First-principles data

r²SCAN gives an O atom (bonded to 4 In; 3.50 Å from the defect) at interstitial H (charge +1; as a hydroxyl; nearest metals Ga at 2.4 Å, In at 2.6 Å, Zn at 3.2 Å, Zn at 3.4 Å and Ga at 3.8 Å) in low-density amorphous structure of InGaZnO₄ at 5.24 grams per cubic centimetre (remark: not checked against measurements; a learned potential made the glass; the structure isn't a minimum in HSE06; without the cell's charged background, about 0.2 eV higher per unit of positive charge; with the core hole its sign may differ) an initial-state O 1s core-level binding energy shift relative to the O average in the defect-free film of 0.45 eV and an O 1s BE shift (initial state only, same atom, defective minus pristine) of 0.51 eV.